| Formula | System | Theory | Remark | Binding energy offset of the hafnium 4f7/2 photoemission peak from the substrate's own peak [eV] |
|---|---|---|---|---|
| hydroxylated monoclinic HfO2(001), with 7.6 bridging OH per nm² | surface Hf atom (bonded to 6 O, and to N of the adsorbate; 1.1 Å below the adsorbate-free surface's top heavy atom; one of 2 alike) beside the adsorbed product of the step O-H* + Ta(NMe2)5 → O-Ta(NMe2)4* + HNMe2, coverage 0.95 per nm² | HSE06 ΔSCF on r²SCAN+rVV10 geometries | its lab check passed, but had no case like this; the product may have lower forms; less sure for a transition metal in a compound | -0.21 |